Calculations on the first transition state in the aqueous cleavage of the Nb-O bond of NbO(OH)2-ONbO(OH)2 (a cluster model of Nb2O5) by H2O2 (keeping its O-O bond) (3 further explicit waters, etchant at 1 mol/L, a path on which the metal first binds the new group; at this point: Nb-O forms) with ωB97M-V/SMD//B3LYP-D4 yield a Wiberg bond order between the central Nb and the leaving O of 0.44, an intrinsic atomic orbital partial charge on the central niobium atom of 1.88 e, an IAO charge on the leaving O of -0.81 e and a Wiberg bond index of the forming Nb–O bond of 0.04.
With ωB97M-V/SMD//B3LYP-D4, we obtain for the fourth transition state in the aqueous cleavage of the Nb-O bond of NbO(OH)2-ONbO(OH)2 (a cluster model of Nb2O5) by H3PO4 (3 further explicit waters, etchant at 1 mol/L, a path on which the metal first binds the new group; at this point: Nb-O breaks) a Wiberg bond order between the central Nb and the leaving O of 0.06, an intrinsic atomic orbital partial charge on the central niobium atom of 1.85 e and an IAO charge on the leaving O of -0.81 e.
Calculations on the third intermediate in the aqueous cleavage of the Nb-O bond of NbO(OH)2-ONbO(OH)2 (a cluster model of Nb2O5) by H3PO4 (3 further explicit waters, etchant at 1 mol/L, a path on which the metal first binds the new group; at this point: with the bond whole and a new group other than water on the metal) with ωB97M-V/SMD//B3LYP-D4 yield a Wiberg bond order between the central Nb and the leaving O of 0.56, an intrinsic atomic orbital partial charge on the central niobium atom of 1.90 e and an IAO charge on the leaving O of -0.80 e.